First-principles data

According to r²SCAN, a Ga atom (bonded to 4 O at 1.85 to 1.88 Å) (the lower in coupling of 2 such) in amorphous indium-gallium oxide (1:5 In:Ga) (defect-free, quenched sample 5) (remark: such values missed their lab check; a learned potential made the glass) has a ⁷¹Ga quadrupolar coupling constant C_Q of 6.6 MHz and a quadrupolar asymmetry of 0.81.

According to HSE06 on r2SCAN geometries, a Ga atom (with a share of the trapped electrons; neighbours O at 1.87, 1.90 and 1.96 Å; nearest metal Zn at 2.71 Å; 2.79 Å from the defect) at interstitial H (charge -1; as a hydroxyl; nearest metals Zn at 2.3 Å, Ga at 2.4 Å, Ga at 2.5 Å, Ga at 2.7 Å and Ga at 2.8 Å) in amorphous gallium-zinc oxide (2:1 Ga:Zn) (remark: such values missed their lab check; a learned potential made the glass; metals trap two of the electrons; includes a lasting rearrangement of the glass; the sign means little, as η is near 1) has a ⁷¹Ga quadrupolar coupling constant C_Q of 16.2 MHz and a quadrupolar asymmetry of 0.88.

At the HSE06 on r2SCAN geometries level, a Ga atom (bonded to 5 O; 3.82 Å from the defect) at an O vacancy holding one H (charge -1; as H on metal; the missing O was bonded to 1 In and 2 Ga; nearest metals Ga at 1.9 Å, In at 2.0 Å, Ga at 2.5 Å, Zn at 2.7 Å and In at 3.1 Å) in amorphous phase of In-Ga-Zn-O with 1:2:1 cation stoichiometry (remark: such values missed their lab check; a learned potential made the glass; metals trap two of the electrons, and in HSE06 such forms are almost never as stable as charge +1; includes a lasting rearrangement of the glass) shows a ⁷¹Ga quadrupolar coupling constant C_Q of 20.1 MHz.

According to LAK on r2SCAN geometries, a Ga atom (bonded to 4 O; to 5 O without the defect; 2.43 Å from the defect) at an O vacancy holding one H (charge +1; as H on metal; the missing O was bonded to 2 In and 2 Ga; nearest metals In at 2.1 Å, Ga at 2.2 Å, Ga at 2.4 Å, In at 2.5 Å and Zn at 2.9 Å) in amorphous In-Ga-Zn oxide (In:Ga:Zn = 2:3:1) (remark: such values missed their lab check; a learned potential made the glass) has a ⁷¹Ga quadrupolar coupling constant C_Q of 23.9 MHz.